First-principles data

subsurface interstitial Si under the Al-terminated γ-TiAl(110) surface, indices of the four-atom cell, 1.5 Si atoms/nm², most stable site 2.15 to 5 Å deep by RPBE on rescaled rev-vdW-DF2 geometries (remark: the same calculation in rev-vdW-DF2 missed its lab check on pure metals; a whole plane shifted sideways, so it may depend on the slab's size; metastable, as a structure with a displaced host atom lies over 1 eV lower) -> absorption energy (Si taken from solid Si, negative if exothermic) 2.78 eV